DFT results

Formula & Case & Functional & Remark & ω$_{harm}$ [cm-1] \\
\hline
α-cristobalite SiO2(101) with 4.9 single silanols per nm² & band of the O-H stretch of hydrogen-bonded OH bonded to Ge (the higher in wavenumber of 2 such; one mode per cell) at the reacting site before the step Ge-O-H* + Hf(NMe2)4 → Ge-O-Hf(NMe2)3* + HNMe2 (earlier: GeCl4 binds at O-H and loses Cl as HCl, then H2O replaces the grafted group's Cl with OH, releasing HCl (three times)), 1.6 nm² cell & GGA-PBEsol & such values missed their lab check in r2SCAN+rVV10 & 3275 \\